Q: What does r2SCAN meta-GGA give for the strontium platinum phosphide SrPt<sub>3</sub>P (Cmcm)?
A: The ⟨V<sub>Bader</sub>⟩(Sr) is 16.1 Å³, the ⟨V<sub>Bader</sub>⟩(Pt) is 20.8 Å³ and the ⟨V<sub>Bader</sub>⟩(P) is 13.6 Å³.

Q: What does r2SCAN meta-GGA give for Hf2ZrSi (Cmcm)?
A: The ⟨V<sub>Bader</sub>⟩(Hf) is 19.7 Å³, the ⟨V<sub>Bader</sub>⟩(Zr) is 18.1 Å³ and the ⟨V<sub>Bader</sub>⟩(Si) is 23.6 Å³.

Task: estimate the r2SCAN meta-GGA result for the Hf-Rh-Al compound Hf<sub>3</sub>Rh<sub>2</sub>Al<sub>3</sub> (P-62m).
Answer: ⟨V<sub>Bader</sub>⟩(Hf) 14.3 Å³, ⟨V<sub>Bader</sub>⟩(Rh) 22.9 Å³ and ⟨V<sub>Bader</sub>⟩(Al) 18.3 Å³

Task: estimate the r2SCAN meta-GGA result for Mg16MnAl12 (R3m).
Answer: ⟨V<sub>Bader</sub>⟩(Mg) 8.1 Å³, ⟨V<sub>Bader</sub>⟩(Mn) 22.4 Å³ and ⟨V<sub>Bader</sub>⟩(Al) 34.4 Å³

Q: What does r2SCAN meta-GGA give for HfZrNi2Cu2In2 (P-4m2)?
A: The ⟨V<sub>Bader</sub>⟩(Hf) is 13.9 Å³, the ⟨V<sub>Bader</sub>⟩(Zr) is 14.1 Å³, the ⟨V<sub>Bader</sub>⟩(Ni) is 15.8 Å³, the ⟨V<sub>Bader</sub>⟩(Cu) is 14.8 Å³ and the ⟨V<sub>Bader</sub>⟩(In) is 18.0 Å³.

Task: estimate the r2SCAN meta-GGA result for the cesium lithium osmium oxide CsLiOs<sub>2</sub>O<sub>8</sub> (C2/m).
Answer: ⟨V<sub>Bader</sub>⟩(Cs) 35.7 Å³, ⟨V<sub>Bader</sub>⟩(Li) 3.1 Å³, ⟨V<sub>Bader</sub>⟩(Os) 13.7 Å³ and ⟨V<sub>Bader</sub>⟩(O) 17.5 Å³

Q: What does r2SCAN meta-GGA give for the Ni-Pd-Pt compound Ni<sub>2</sub>PdPt (Pmmm)?
A: The ⟨V<sub>Bader</sub>⟩(Ni) is 10.3 Å³, the ⟨V<sub>Bader</sub>⟩(Pd) is 14.8 Å³ and the ⟨V<sub>Bader</sub>⟩(Pt) is 16.5 Å³.

Q: What does r2SCAN+U give for V<sub>3</sub>O<sub>2</sub>F<sub>5</sub> (Immm)?
A: The ⟨V<sub>Bader</sub>⟩(V) is 8.5 Å³, the ⟨V<sub>Bader</sub>⟩(O) is 13.9 Å³ and the ⟨V<sub>Bader</sub>⟩(F) is 15.2 Å³.

Q: What does r2SCAN meta-GGA give for LiSrAgGeS<sub>4</sub> (I-4)?
A: The ⟨V<sub>Bader</sub>⟩(Li) is 3.8 Å³, the ⟨V<sub>Bader</sub>⟩(Ag) is 21.9 Å³, the ⟨V<sub>Bader</sub>⟩(Sr) is 19.4 Å³, the ⟨V<sub>Bader</sub>⟩(Ge) is 12.2 Å³ and the ⟨V<sub>Bader</sub>⟩(S) is 29.2 Å³.

Q: What does r2SCAN+rVV10 give for GaHf2Te4 (C2/m)?
A: The ⟨V<sub>Bader</sub>⟩(Ga) is 23.2 Å³, the ⟨V<sub>Bader</sub>⟩(Hf) is 15.2 Å³ and the ⟨V<sub>Bader</sub>⟩(Te) is 39.6 Å³.

Q: What does r2SCAN+rVV10 give for BSeF (C2/m)?
A: The ⟨V<sub>Bader</sub>⟩(B) is 4.7 Å³, the ⟨V<sub>Bader</sub>⟩(Se) is 27.8 Å³ and the ⟨V<sub>Bader</sub>⟩(F) is 16.2 Å³.

Task: estimate the r2SCAN meta-GGA result for the yttrium cobalt germanide Y<sub>2</sub>Co<sub>3</sub>Ge (P6<sub>3</sub>/mmc).
Answer: ⟨V<sub>Bader</sub>⟩(Y) 14.8 Å³, ⟨V<sub>Bader</sub>⟩(Co) 16.1 Å³ and ⟨V<sub>Bader</sub>⟩(Ge) 20.8 Å³

Q: What does r2SCAN+U+rVV10 give for CrV16O41 (Pmm2)?
A: The ⟨V<sub>Bader</sub>⟩(Cr) is 6.8 Å³, the ⟨V<sub>Bader</sub>⟩(V) is 6.9 Å³ and the ⟨V<sub>Bader</sub>⟩(O) is 14.1 Å³.

Task: estimate the r2SCAN meta-GGA result for YBO<sub>3</sub> (Cmcm).
Answer: ⟨V<sub>Bader</sub>⟩(Y) 12.1 Å³, ⟨V<sub>Bader</sub>⟩(B) 1.2 Å³ and ⟨V<sub>Bader</sub>⟩(O) 13.7 Å³

Q: What does r2SCAN+rVV10 give for TaHSeS (R3m)?
A: The ⟨V<sub>Bader</sub>⟩(Ta) is 11.3 Å³, the ⟨V<sub>Bader</sub>⟩(H) is 4.2 Å³, the ⟨V<sub>Bader</sub>⟩(Se) is 25.2 Å³ and the ⟨V<sub>Bader</sub>⟩(S) is 23.6 Å³.

Task: estimate the r2SCAN meta-GGA result for triclinic CuWO<sub>4</sub> (P-1).
Answer: ⟨V<sub>Bader</sub>⟩(Cu) 9.2 Å³, ⟨V<sub>Bader</sub>⟩(W) 9.0 Å³ and ⟨V<sub>Bader</sub>⟩(O) 12.1 Å³